At the DFT-r2SCAN level, the O atom (of those within 4 Å) whose 1s level changes most at an O vacancy holding one H (charge +1) in InGaZnO₄ (amorphous, low density, 4.75 g/cm³) (remark: such values missed their lab check; a learned potential made the glass; some sites include a lasting rearrangement of the glass) shows an average absolute ¹⁷O quadrupole coupling constant C_Q for the 3 sites where O is bonded to 2 In and 1 Zn of 5.72 MHz, a size of the quadrupole coupling C_Q of ¹⁷O (mean over the 4 sites where it's bonded to 1 In, 1 Ga and 1 Zn) of 4.64 MHz and an average absolute ¹⁷O quadrupole coupling constant C_Q for the 3 sites where O is bonded to 1 In and 3 Zn of 2.25 MHz.